Ta5W3 [P4/mmm], Zr substituting for Ta (site 3 of 3), 1 in 20; GGA-PBEsol; substitution energy E_sub 0.67 eV
ScMnCo2C [P2/m], Ga substituting for Co, 1 in 12; GGA-PBEsol; substitution energy E_sub 1.43 eV